At the HSE06 level, LiMg2Al9Sb8Te4 in I222 shows a calculated energy band gap of 1.9 eV.
According to G0W0 from r2SCAN, InS in Pnnm (start: r²SCAN) has a difference between the direct and fundamental band gaps (G0W0 from r2SCAN) of 0.31 eV.
According to r2SCAN, the (100) surface of Zr2MnIr5B2 in P4/mbm has an E_surf of 2.6 J m⁻².
According to r2SCAN, a (001) slab of Ta17Zn5 in P2/m has a H2O adsorption energy ΔE_ads in the molecular state from r2SCAN of -0.40 eV.